DFT results

HSE run on BaSrRhH5 (#44), uniaxial [100] strain of -1.2% finished: hole eff. mass (directional harmonic avg.) = 1.982 m₀, energy relative to the unstrained structure = 0.449 meV atom⁻¹, σ (uniaxial, tension positive) = -0.646 GPa
HSE06+D3(BJ) run on C20H8S2 (#14) (remark: doubtful) finished: hole eff. mass (directional harmonic avg.) = 2.544 m₀
HSE run on C6H8Br2N2Ni (#13) (remark: doubtful) finished: hole eff. mass (directional harmonic avg.) = 3.825 m₀
GGA-PBEsol run on GaAl4BP6 (Cm), +2% uniaxial strain along [010] finished: hole eff. mass (directional harmonic avg.) = 0.389 m₀, energy relative to the unstrained structure = 3.022 meV atom⁻¹, σ (uniaxial, tension positive) = 2.574 GPa